- a-InGaZnO4 (cooling rate 3 K/ps), O atom (bonded to 1 In, 2 Ga and 1 Zn; 2.84 Å from the defect) at an O vacancy holding one H (charge -1; as H on metal; the missing O was bonded to 2 In, 1 Ga and 1 Zn; nearest metals Zn at 1.7 Å, Ga at 1.7 Å, In at 2.0 Å, In at 2.3 Å and Zn at 3.2 Å): LAK on r2SCAN geometries (remark: such values missed their lab check; a learned potential made the glass; it may ionize in a larger cell; metals trap two of the electrons, and in HSE06 such forms are almost never as stable as charge +1; the sign means little, as η is near 1) quadrupole coupling C_Q of ¹⁷O 1.87 MHz